First-principles data

transition-state theory on optB88-vdW//r2SCAN+rVV10 (no better than guessing on published processes) run on pristine Cu(111) compared to a-SiO2 with a surface OH density of 4.1 per nm², initial uptake of triethylaluminium after the inhibitor (dimethylamino)trimethylsilane (100 Pa; a full layer wherever it stays), gas-phase precursor at a pressure of 10 Pa (remark: r2SCAN+rVV10 missed its lab check on sticking probabilities; first steps on ideal surfaces, not a film's selectivity; one patch of a glass that a learned potential made; the limits are for a further step that takes 1 s or no time; the slab has a lower form; this approach missed its lab check on selectivity; uptake on Cu(111) may be too high; uptake on SiO2 may be too high) finished: log10 uptake-rate ratio, Cu(111) over SiO2, at 150 °C (lower bound) = 16.3, log10 uptake-rate ratio, Cu(111) over SiO2, at 250 °C (lower bound) = 13.7, upper limit of the log10 uptake-rate ratio Cu(111)/SiO2 at 150 °C = 18.2, upper limit of the log10 uptake-rate ratio Cu(111)/SiO2 at 250 °C = 16.2